DFT results

Calculations on rubidium chromium hydride (Rb3CrH6) in #225 with B1WC yield a calculated band gap of 4.07 eV. Calculations on SiBi4Se7 in #164 ((0001) in-plane biaxial strain of -1.5%) with hybrid DFT (HSE06) yield a calculated band gap of 0.83 eV. With HISS, we obtain for the Co-Mn-Pd compound Co2MnPd in #129 a calculated band gap of 0.00 eV. With HSE12, we obtain for W2ZrSeS5 in #8 (lattice fixed to that of ZrHf2SeS5) a calculated band gap of 0.00 eV. Calculations on the V-Rh-Pt compound V2Rh3Pt in #65 with MS-B86bl yield a calculated band gap of 0.00 eV. Calculations on SnAt2 in R-3m (on the lattice of PbAt2) with rVV10 yield a calculated band gap of 0.97 eV. Calculations on Hf3Au5 in P4/mmm with MS2 yield a calculated band gap of 0.00 eV. Calculations on Nb3Fe2Cu in P4/mmm with DFT (r2SCAN) yield a calculated band gap of 0.00 eV. Calculations on the Au-Zn-Sn compound AuZn2Sn in #123 (lattice fixed to that of AuZn2Ag) with TM yield a calculated band gap of 0.00 eV. With DFT (PBEsol), we obtain for Al2B4As3PSb2 in #8 (+1.5% [010] uniaxial strain) a calculated band gap of 0.32 eV. Calculations on the Th-Bi compound ThBi in #166 (+2% [0001] uniaxial strain) with HSEsol yield a calculated band gap of 0.00 eV. With BLYP, we obtain for Al2STe2 in #44 a calculated band gap of 2.29 eV. With DFT (r2SCAN), we obtain for the Pt-Zn compound Pt2Zn in #227 a calculated band gap of 0.00 eV. With hybrid DFT (HSE06), we obtain for Cd2Zn5S7 in R3m a calculated band gap of 2.58 eV. With TPSSh, we obtain for manganese zinc telluride (MnZn3Te4) in #160 (up-up-down magnetic order) a calculated band gap of 1.86 eV. With AM05+SOC, we obtain for the Hf-Pt-Ni-Al compound Hf3Pt2NiAl3 in #189 (+0.8% [0001] uniaxial strain) a calculated band gap of 0.00 eV. Calculations on Al4PAsSb2 in #121 with DFT-LDA yield a calculated band gap of 0.96 eV. Calculations on C2H3P in Cmc21 with HSE12 yield a calculated band gap of 5.00 eV. With DFT-LDA, we obtain for Nb3Mo3PbGe in R3 (+3% uniaxial strain along [0001], other dimensions held) a calculated band gap of 0.00 eV. With GW (G0W0 from r²SCAN), we obtain for magnesium vanadium oxide (MgV2O5) in #63 a calculated band gap of 3.15 eV. Calculations on Ba2P2O5 in #123 (lattice fixed to that of Ba2V2O5) with DFT (PBEsol) yield a calculated band gap of 0.00 eV. Calculations on Cu2CdGeSe2Te2 in P1 (P1 order with 67% unlike pairs) with hybrid DFT (HSE06) yield a calculated band gap of 0.73 eV. With revPBE0, we obtain for In4PAsSb2 in #5 a calculated band gap of 0.91 eV. With hybrid DFT (HSE06), we obtain for MgTa2Pt4Zn in R-3m a calculated band gap of 0.00 eV.